Compound & Case & Functional & Remark & Rate coefficient for ionization by electron impact (Maxwell–Boltzmann distribution, k_BT_e = 2 eV) [m³/s] & Rate coefficient for ionization by electron impact (Maxwell–Boltzmann distribution, k_BT_e = 3 eV) [m³/s] & Rate coefficient for ionization by electron impact (Maxwell–Boltzmann distribution, k_BT_e = 5 eV) [m³/s] & Rate coefficient for ionization by electron impact (Maxwell–Boltzmann distribution, k_BT_e = 10 eV) [m³/s] \\
\hline
gaseous SiF2(OEt) & name: ethoxodifluorosilicon & binary-encounter-Bethe (BEB) theory on Hartree-Fock orbitals with an ωB97M-V threshold & not checked against measurements & 1.4e-16 & 1.2e-15 & 8.6e-15 & 5.5e-14 \\
gaseous Ti(NMe2)2 & name: bis(dimethylamido)titanium & binary-encounter-Bethe (BEB) theory on Hartree-Fock orbitals with an ωB97M-V threshold & not checked against measurements; Hartree-Fock's electronic state may differ from DFT's & 1.4e-15 & 7e-15 & 3.3e-14 & 1.5e-13 \\
gaseous SiHEt2 & name: diethylhydridosilicon & binary-encounter-Bethe (BEB) theory on Hartree-Fock orbitals with an ωB97M-V threshold & not checked against measurements & 6.6e-16 & 4e-15 & 2.2e-14 & 1.1e-13 \\
gaseous PbF & name: lead monofluoride & binary-encounter-Bethe (BEB) theory on Hartree-Fock orbitals with an ωB97M-V threshold & not checked against measurements; too low, as an outer core shell is left out & 5.3e-16 & 2.6e-15 & 1.1e-14 & 4.3e-14 \\
gaseous SiF3(OCH2CF3) & name: trifluoro(2,2,2-trifluoroethoxy)silane & binary-encounter-Bethe (BEB) theory on Hartree-Fock orbitals with an ωB97M-V threshold & not checked against measurements & 2.4e-17 & 3.7e-16 & 4.6e-15 & 4.2e-14 \\
gaseous Si(OH)2(OMe)2 & name: dihydroxydimethoxysilane & binary-encounter-Bethe (BEB) theory on Hartree-Fock orbitals with an ωB97M-V threshold & not checked against measurements & 1.2e-16 & 1.3e-15 & 1.1e-14 & 7.4e-14 \\
gaseous Pd(PF3)3 & name: tris(trifluorophosphine)palladium & binary-encounter-Bethe (BEB) theory on Hartree-Fock orbitals with an ωB97M-V threshold & not checked against measurements; Hartree-Fock's electronic state may differ from DFT's & 2.6e-16 & 2.1e-15 & 1.4e-14 & 9.1e-14 \\
gaseous TeBr & name: tellurium monobromide & binary-encounter-Bethe (BEB) theory on Hartree-Fock orbitals with an ωB97M-V threshold & not checked against measurements & 5.7e-16 & 3.8e-15 & 2e-14 & 8.4e-14 \\
gaseous InMe2(NCO) & name: (isocyanato)dimethylindium & binary-encounter-Bethe (BEB) theory on Hartree-Fock orbitals with an ωB97M-V threshold & not checked against measurements & 2.5e-16 & 2.1e-15 & 1.5e-14 & 8.4e-14 \\
gaseous Ru(CO)4 & name: tetracarbonylruthenium & binary-encounter-Bethe (BEB) theory on Hartree-Fock orbitals with an ωB97M-V threshold & not checked against measurements; Hartree-Fock's electronic state may differ from DFT's & 5.1e-16 & 3.2e-15 & 1.8e-14 & 9.2e-14 \\
gaseous CH2OMe & name: methoxymethyl radical & binary-encounter-Bethe (BEB) theory on Hartree-Fock orbitals with an ωB97M-V threshold & not checked against measurements & 2.6e-16 & 1.5e-15 & 8.3e-15 & 4.3e-14 \\
gaseous YBr2 & name: yttrium dibromide & binary-encounter-Bethe (BEB) theory on Hartree-Fock orbitals with an ωB97M-V threshold & not checked against measurements; Hartree-Fock's electronic state may differ from DFT's & 1.3e-15 & 6.6e-15 & 3.1e-14 & 1.2e-13 \\